compound	symmetry	system	functional	remark	result
In<sub>4</sub>Ni<sub>2</sub>Sc<sub>3</sub>	P-6	Ga-for-In substitution (Ga<sub>In</sub>) (11-fold site), 1 out of 12	optPBE-vdW	doubtful: it includes the strain energy of another functional's geometry	energy of substitution -0.39 eV
ordered Mg<sub>1.75</sub>Cd<sub>0.25</sub>Si	P-43m	-	SCAN	-	computed energy band gap 0.00 eV
Cu<sub>2</sub>MgO<sub>3</sub>	Pmmn	P-for-Mg substitution (P<sub>Mg</sub>), 1 out of 8	SevenNet-l3i5 (machine-learned potential)	-	energy of substitution 2.38 eV
ZrOTe	P4/nmm	atomically thin sheet, 2-layer slab	mTASK	-	m<sub>e</sub>* 0.99 m0
Al<sub>6</sub>Ni<sub>3</sub>PtCo<sub>2</sub>(100) surface	P2/m	18.3 Å thick layer	HSE06 hybrid DFT	-	computed energy band gap 0.00 eV
AgMg<sub>2</sub>BaSi	I4mm	neutral vacant Ag site (Va<sub>Ag</sub>), cell size N<sub>atoms</sub> = 25	r2SCAN+SOC	-	N(E) within ~0.4 eV of E<sub>F</sub> 0.430 states/eV per atom
Mn<sub>2</sub>TiO<sub>6</sub>	P-31m	neutral vacant Mn site (Va<sub>Mn</sub>), 27-site supercell, all Δμ = 0 relative to the elemental phases	r2SCAN+rVV10	not the ground state; doubtful: it includes the strain energy of another functional's geometry	formation energy E<sub>f</sub> 10.31 eV
Zn<sub>2</sub>Cu<sub>4</sub>Ca(101) surface	I4/mmm	7.8 Å thick layer	WC	-	N(E) within ~0.2 eV of E<sub>F</sub> 0.420 states/eV per atom
L10 CuAu	P4/mmm	Ca-for-Cu substitution (Ca<sub>Cu</sub>), 1 out of 16	PET-OMat-S (machine-learned potential)	-	energy of substitution -0.70 eV
AgPtLa<sub>2</sub>Mg<sub>4</sub>(010) surface	Amm2	11.0 Å thick layer	HISS	-	work function 3.21 eV
Ni3Sn-type InTi<sub>3</sub>	-	Y-for-In substitution (Y<sub>In</sub>), 1 out of 6	SevenNet-0 (machine-learned potential)	-	energy of substitution 1.71 eV
CoLaN<sub>3</sub>	P-1	neutral vacant N site (Va<sub>N</sub>) (4-fold site), cell size N<sub>atoms</sub> = 30	r2SCAN+rVV10	-	total magnetization of the cell 3 μB; maximum local spin moment 1.809 μB
CsReCl6	R-3	(11-20) surface, 9.3 Å film	GGA-PBEsol	-	surface energy γ 0.04 J/m²
Y3IrPd2Al3	P31m	-	r2SCAN meta-GGA	-	lattice parameter a 7.035 Å; lattice parameter c 4.132 Å
Au<sub>3</sub>O<sub>4</sub>	P2<sub>1</sub>/c	-	HSE06 hybrid DFT	-	computed energy band gap 0.00 eV
NbAlO<sub>4</sub>	F-43m	-	HSE06 hybrid DFT	-	computed largest energy gap near the Fermi level 6.588 eV; computed HOMO-LUMO gap 6.588 eV